Simulation summary

[r²SCAN + T-matrix and Boltzmann transport] 4H-silicon carbide, Y atom occupying a Si lattice site (Y_Si), 4H polytype, quasi-cubic (k) Si site, neutral, 1 unpaired electron, 1e20 defects/cm³, averaged over directions (remark: this method missed its lab check; leaves out scattering by the defect's spin or reorientation; rough, as its electronic state depends on the k-points): relative lowering of the 300 K lattice thermal conductivity = 68 %, extra thermal resistivity at room temperature = 5.0 m K/kW
[r²SCAN + T-matrix and Boltzmann transport] C in Fd-3m, Cr on C's site, charge +1, 1 unpaired electron, no free-carrier scattering, 1e20 defects/cm³ (remark: this method missed its lab check on dopants that give free carriers; leaves out scattering by the defect's spin or reorientation; rough, as its electronic state depends on the k-points; sensitive to a small gap between the defect's levels): relative lowering of the 300 K lattice thermal conductivity = 80 %, extra thermal resistivity at room temperature = 1.7 m K/kW
[r²SCAN + T-matrix and Boltzmann transport] zinc-blende GeSi, F interstitial (Fᵢ), ordered model, charge +1, no free-carrier scattering, 1e20 defects/cm³ (remark: this method missed its lab check on dopants that give free carriers; the real, disordered material conducts heat much less well; rough, as an atom is too loosely held to be harmonic; its structure depends on the supercell's size): relative lowering of the 300 K lattice thermal conductivity = 52 %, extra thermal resistivity at room temperature = 8.6 m K/kW
[PBEsol (partly with r²SCAN force constants) + T-matrix and Boltzmann transport] diamond-cubic Ge in Fd-3m, Mn on Ge's site, neutral, 3 unpaired electrons, 1e20 defects/cm³ (remark: the same calculation in r2SCAN missed its lab check; leaves out scattering by the defect's spin or reorientation; from a small supercell, whose images affect the defect strongly; the host's gap nearly or wholly closes in this functional): relative lowering of the 300 K lattice thermal conductivity = 53 %, extra thermal resistivity at room temperature = 23 m K/kW
[PBEsol (partly with r²SCAN force constants) + T-matrix and Boltzmann transport] c-boron nitride, Mo interstitial (Moᵢ), neutral, 1e20 defects/cm³ (remark: the same calculation in r2SCAN missed its lab check; from a small supercell, whose images affect the defect strongly): relative lowering of the 300 K lattice thermal conductivity = 81 %, extra thermal resistivity at room temperature = 4.8 m K/kW
[r²SCAN + T-matrix and Boltzmann transport] gallium arsenide (GaAs), P interstitial (Pᵢ), charge -1, no free-carrier scattering, 1e20 defects/cm³ (remark: this method missed its lab check on dopants that give free carriers; the defect's scattering is probably a little low): relative lowering of the 300 K lattice thermal conductivity = 56 %, extra thermal resistivity at room temperature = 30 m K/kW
[PBEsol (partly with r²SCAN force constants) + T-matrix and Boltzmann transport] silicon (Si), K at a substitutional site (K_Si), neutral, 1 unpaired electron, K relaxed off the site, 1e20 defects/cm³ (remark: the same calculation in r2SCAN missed its lab check; leaves out scattering by the defect's spin or reorientation; from a small supercell, whose images affect the defect strongly; rough, as an atom is too loosely held to be harmonic; rough, as it relaxed to another structure than r2SCAN's; that move may be an artifact of one k-point; sensitive to a small gap between the defect's levels): relative lowering of the 300 K lattice thermal conductivity = 71 %